* Nb3MoCo8 [Cm], neutral antisite niobium on the cobalt sublattice (Nb_Co) (site 6 of 6), 36-atom cell, from the pure elements: SevenNet-l3i5 (machine-learned potential) energy of formation 0.60 eV
* Hf2Ta2C3N [Pmmm], neutral C-on-N antisite, 32-atom cell, from the pure elements: PET-OMat-S (machine-learned potential) energy of formation 1.20 eV
* CaAgZn4 [F-43m], neutral zinc vacancy (V_Zn), 24-atom cell, from the pure elements: r2SCAN-L (remark: doubtful: it includes the strain energy of another functional's geometry) energy of formation 0.14 eV
* ordered AlP0.5As0.5 [C2], neutral aluminum vacancy (V_Al) (next to 2 As and 2 P), 36-atom cell, from the pure elements: PET-OMat-S (machine-learned potential) (remark: doubtful: the cell, or its vacuum, may be too small for this result) energy of formation 3.62 eV